First-principles data

## two-Si-backed N dangling-bond trap near Si3N4 on polar-face Al0.25Ga0.75N, 5.5 Å into the amorphous Si3N4 from interface 1, the metal face, (0001), of Al0.25Ga0.75N against Si3N4, total charge 0, reaction: N• + H2 → N-H + H
LC-ωPBE results
remark: one path at one site in one model; an end point may not be fully relaxed; the path dips below its end; not checked against measurements
reaction energy: -1.15 eV

## near-interface Ge dangling bond with three Ge back-bonds at Al2O3/Ge(001), 0.7 Å into the Ge from interface 1, the upper (001) face of Ge against Al2O3, total charge +1, reaction: among the atoms of Ge-H + H in a bond of the channel, a step that breaks Ge-Ge, Ge-H, Ge-O and Ge-H and forms Ge-Ge, Ge-O and O-H
HISS results
remark: one path at one site in one model; an end point may not be fully relaxed; the start is hardly a minimum; the path dips below its end; not checked against measurements
reaction energy: -1.90 eV

## Si dangling bond backed by three C near the nitrided SiO2/4H-SiC interface on the polar faces, 0.7 Å into the 4H-SiC from interface 1, the Si face, (0001), of 4H-SiC against nitrided SiO2, total charge 0, reaction: Si• + HF → Si-F + H
LC-ωPBE results
remark: one path at one site in one model; the reactants have a lower arrangement; the products have a lower arrangement; not checked against measurements
reaction energy: -0.14 eV

## V_O defect in the interface region of HfO2 on Si(001), 0.3 Å into the amorphous HfO2 from interface 1, the upper (001) face of Si against HfO2, total charge 0, reaction: among the atoms of the O vacancy + H2, a step that breaks Si-H, Si-H and O-Hf and forms Si-H and Si-H
RPBE results
remark: one path at one site in one model; not checked against measurements
reaction energy: 0.31 eV

## a regular Ge-Ge bond near the interface of nitrided GeO2 on Ge(001), 1.1 Å into the Ge from interface 2, total charge 0, reaction: among the atoms of Ge-Ge + HF, a step that breaks Ge-Ge and F-H and forms Ge-H, Ge-H and Ge-F
RPBE results
remark: one path at one site in one model; not checked against measurements
reaction energy: 0.69 eV

## dangling bond of N3≡Si• type near the Si3N4 interface with both polar faces of GaN, 5.1 Å into the amorphous Si3N4 from interface 2, the N face, (000-1), of GaN against Si3N4, total charge 0, reaction: among the atoms of Si-H + NH3, a step that breaks Si-H, Si-H and N-H and forms Si-H, Si-H and H-N
HISS results
remark: one path at one site in one model; not checked against measurements
reaction energy: 0.00 eV

## V_O defect in the interface region of a-HfO2 on a-In2O3, 5.4 Å into the amorphous HfO2 from interface 1, total charge +2, reaction: H in the O vacancy + H on a nearby anion → the vacancy + H2
HSE06 results
remark: one path at one site in one model; an end point may not be fully relaxed; may include a change elsewhere in the stack; not checked against measurements
reaction energy: 0.77 eV

## oxygen vacancy close to the interface between amorphous Al2O3 and (-201) β-Ga2O3, 1.1 Å into the amorphous Al2O3 from interface 1, total charge +2, reaction: H in the O vacancy + H on a nearby anion → the vacancy + H2
HISS results
remark: one path at one site in one model; the reactants have a lower arrangement; the products have a lower arrangement; not checked against measurements
reaction energy: 0.25 eV

## near-interface Si dangling bond with three Si back-bonds at Al2O3/Si(001), 0.9 Å into the Si from interface 1, the upper (001) face of Si against Al2O3, total charge +1, reaction: Si-H + H in a bond of the channel → bare Si + H2
r²SCAN results
remark: one path at one site in one model; an end point may not be fully relaxed; the path dips below its start; the path dips below its end; the same calculation in HSE06 missed its lab check
reaction energy: 0.26 eV

## near-interface Si dangling bond with three O back-bonds at SiO2/Si-strained Si0.75Ge0.25(110), 4.3 Å into the amorphous SiO2 from interface 2, total charge 0, reaction: Si• + H2 → Si-H + H
HISS results
remark: one path at one site in one model; the reactants have a lower arrangement; the products have a lower arrangement; the same calculation in HSE06 missed its lab check
reaction energy: 0.09 eV

## regular Si-O bond near the interface of nitrided SiO2 on Si(001), 0.9 Å into the amorphous SiO2 from interface 1, total charge 0, reaction: among the atoms of Si-O + H2, a step that breaks H-H and forms Si-H and O-H
HISS results
remark: one path at one site in one model; not checked against measurements
reaction energy: 2.38 eV

## Si dangling-bond defect of the N_2O≡Si type near the interface of Si4O5N2 on Si(001), 1.9 Å into the amorphous Si4O5N2 from interface 1, total charge 0, reaction: Si• + H2O → Si-OH + H
r²SCAN results
remark: one path at one site in one model; an end point may not be fully relaxed; the path dips below its start; not checked against measurements
reaction energy: -0.03 eV

## ordinary Hf–O bond in the vicinity of the interface of amorphous HfO2 on amorphous In3GaZn2O8, 1.7 Å into the amorphous HfO2 from interface 1, total charge 0, reaction: among the atoms of Hf-O + H2, a step that breaks Zn-O and H-H and forms In-H, Zn-O and O-H
r²SCAN+rVV10 results
remark: one path at one site in one model; not checked against measurements
reaction energy: -0.09 eV

## ordinary Si–O bond in the vicinity of the interface of amorphous HfO2 on amorphous SiO2, 1.3 Å into the amorphous SiO2 from interface 1, total charge 0, reaction: Si-O + HF → Si-F + H-O
HSE06 results
remark: one path at one site in one model; an end point may not be fully relaxed; the path dips below its start; not checked against measurements
reaction energy: 1.21 eV

## an O vacancy near the interface of amorphous HfO2 on amorphous InGaZnO4, 5.7 Å into the amorphous HfO2 from interface 1, total charge +2, reaction: H in the O vacancy + H on a nearby anion → the vacancy + H2
HSE06 results
remark: one path at one site in one model; the reactants have a lower arrangement; the products have a lower arrangement; not checked against measurements
reaction energy: 0.23 eV

## an O vacancy near the interface of Al2O3 on cation-terminated In0.5Ga0.5As(001), 2.0 Å into the amorphous Al2O3 from interface 1, the upper cation-terminated (001) face of In0.5Ga0.5As against Al2O3, total charge +1, reaction: H in the O vacancy → the vacancy + H on a nearby anion
r²SCAN results
remark: one path at one site in one model; the reactants have a lower arrangement; the products have a lower arrangement; not checked against measurements
reaction energy: 0.46 eV

## Si dangling bond (back-bonded to two Ge and one O) near the HfO2/SiO2/Si0.75Ge0.25(001) interface with Si0.75Ge0.25 strained to Si, 0.4 Å into the Si0.75Ge0.25 from interface 4, the lower (001) face of Si0.75Ge0.25 against SiO2, total charge 0, reaction: among the atoms of Si-H + HCl, a step that breaks Si-H, O-H and Hf-Cl and forms Si-Cl and H-H
HSE06 results
remark: one path at one site in one model; the products have a lower arrangement; not checked against measurements
reaction energy: 1.20 eV

## V_O defect in the interface region of a-SiO2 on a-InGaZnO4, 5.5 Å into the amorphous SiO2 from interface 1, total charge +1, reaction: among the atoms of Si-H-Si, a step that breaks O-Si and Si-H and forms In-O, O-H and Si-Si
r²SCAN results
remark: one path at one site in one model; not checked against measurements
reaction energy: 1.53 eV

## ordinary Al–O bond in the vicinity of the interface of amorphous Al2O3 on amorphous In3GaZn2O8, 2.8 Å into the amorphous Al2O3 from interface 2, total charge 0, reaction: among the atoms of Al-O + HF, a step that breaks O-Al, Al-O, Al-O and O-H and forms Al-O, Al-O and O-H
HISS results
remark: one path at one site in one model; not checked against measurements
reaction energy: -0.61 eV

## an O vacancy near the interface of amorphous HfO2 on amorphous InGa3Zn2O8, 6.3 Å into the amorphous InGa3Zn2O8 from interface 1, total charge +2, reaction: H in the O vacancy + H on a nearby anion → the vacancy + H2
HSE06 results
remark: one path at one site in one model; the H2 is bound to the site; the end is hardly a minimum; not checked against measurements
reaction energy: 1.24 eV

## near-interface V_O, monoclinic ZrO2(001) on amorphous SiO2, 0.7 Å into the monoclinic ZrO2 from interface 1, total charge +1, reaction: H in the O vacancy → the vacancy + H on a nearby anion
r²SCAN results
remark: one path at one site in one model; not checked against measurements
reaction energy: 2.66 eV

## V_O defect in the interface region of a-Al2O3 on a-InGa3Zn2O8, 2.3 Å into the amorphous InGa3Zn2O8 from interface 2, total charge +2, reaction: H in the O vacancy + H on a nearby anion → the vacancy + H2
HSE06 results
remark: one path at one site in one model; the H2 is bound to the site; may include a change elsewhere in the stack; the end is hardly a minimum; the reactants have a lower arrangement; not checked against measurements
reaction energy: 1.49 eV

## V_O defect in the interface region of a-HfO2 on a-InGaZn4O7, 0.9 Å into the amorphous InGaZn4O7 from interface 2, total charge 0, reaction: the O vacancy + H2 → 2 H on its cations
r²SCAN+rVV10 results
remark: one path at one site in one model; not checked against measurements
reaction energy: -0.34 eV

## an N dangling bond (backed by three Ga) near the interface of Al2O3 on Al0.25Ga0.75N(0001), 1.0 Å into the Al0.25Ga0.75N from interface 2, the N face, (000-1), of Al0.25Ga0.75N against Al2O3, total charge 0, reaction: N• + H2 → N-H + H
LC-ωPBE results
remark: one path at one site in one model; not checked against measurements
reaction energy: -0.65 eV